First-principles data

Q: What does RPBE//rev-vdW-DF2 give for the reaction Si3H8* → SiH3SiHSiH3* + H* on Si-terminated MnP-type RhSi(011) (axes b < a < c) precovered with 4.4 CH2CHCH2 per nm² (surface cell area 1.58 nm²) (remark: not checked against measurements; the layer rearranges into a higher form than its reference, and a lower one may exist; a pose with a barely broken bond is lower; an adsorbed state may be short-lived)?
A: The reaction energy (each species adsorbed separately) is 1.39 eV.